Computed values

Calculations on CaMgGeO4 (Pnma) with r²SCAN shifted to the HSE06 gap yield a n (E ∥ a, λ = 589 nm) of 1.71, an index of refraction along b at a wavelength of 589 nm of 1.71 and a c-axis refractive index at 589 nm of 1.75.